Task: estimate the LAK result for monoclinic ordered Sn$_{0.75}$Ge$_{1.25}$SiC in No. 8 (remark: doubtful: it includes the strain energy of another functional's geometry).
Answer: ΔH$_{f}$ 0.4 eV per atom